First-principles data

formula	space group	case	method	remark	result
In₆P₃As₂Sb	P-4m2, no. 115	-	PET-MAD-S 1.6 (machine-learned potential)	-	bulk modulus 58 GPa
TlPS₂Se₂	P1, no. 1	-	DFT (LDA)	-	energy of formation -0.17 eV per atom
TaNbCo₄Al₆	I4/mmm, no. 139	on the lattice of TaNbRh4Al6	optPBE-vdW	-	density of states within about 0.4 eV of the Fermi level 0.583 states/eV per atom; spin polarisation near the Fermi level 8.76 %; largest spin moment on one atom 0.228 μB
MgCdZnTeSe2	Pm	-	r²SCAN-L	doubtful: it includes the strain energy of another functional's geometry	energy of mixing from MgCdZnTe3 and MgCdZnSe3 in the R3m structure 8.564 meV/atom
SrMgZnGa₂	I-4m2, no. 119	-	MACE-MPA-0 (machine-learned potential)	-	bulk modulus 42 GPa
AgNbSe₃	Cmcm, no. 63	-	DFT-r2SCAN	-	density of states within about 0.2 eV of the Fermi level 0.070 states/eV per atom
MgCdTe₂	P-4m2, no. 115	-	PET-MAD-S 1.6 (machine-learned potential)	-	mean lattice thermal conductivity at 300 K 6.269 W/(m K); lattice thermal conductivity across the c axis at 300 K 6.463 W/(m K); lattice thermal conductivity along the c axis at 300 K 5.881 W/(m K); mean lattice thermal conductivity at 300 K with a single isotope of each element 6.429 W/(m K)
LaPdMnGe₂	I-4m2, no. 119	+2% biaxial strain in the (110) plane	SevenNet-0 (machine-learned potential)	-	energy relative to the unstrained cell 5.217 meV/atom; mean in-plane stress, positive in tension 2.166 GPa